{"compound": "Si(100)-(2×1), with one H on each dimer atom", "system": "band of the symmetric C-H stretch of CH3 bonded to N (one mode per cell) at the reacting site after the step Si-H* + Hf(NEtMe)4 → Si-NEtMe* + HfH(NEtMe)3, 1.2 nm² cell", "method": "DFT (PBEsol)", "remark": "not checked against measurements; the product may have lower forms", "infrared intensity (per cell, field normal to the surface) [km/mol]": 20}
{"compound": "hydroxylated α-cristobalite SiO2(101) (single silanols, 4.9 OH/nm²)", "system": "band of the umbrella of CH3 bonded to O (2 modes per cell) at the reacting site after the step O-H* + SiPh(OMe)3 → O-SiPh(OMe)2* + MeOH, cell area 1.6 nm²", "method": "rev-vdW-DF2", "remark": "not checked against measurements; the product may have lower forms", "infrared intensity (per cell, field normal to the surface) [km/mol]": 0.9}
{"compound": "β-Si3N4(0001) with 6.0 NH2 and 6.0 NH per nm²", "system": "band of the Si-N stretch of NH2 bonded to Si (mixed with the motion of the slab's own bonds; one mode per cell) at the reacting site before the step N-H* + Si(nPr)Cl3 → N-Si(nPr)Cl2* + HCl, 1.5 nm² cell", "method": "rev-vdW-DF2", "remark": "not checked against measurements", "infrared intensity (per cell, field normal to the surface) [km/mol]": 18}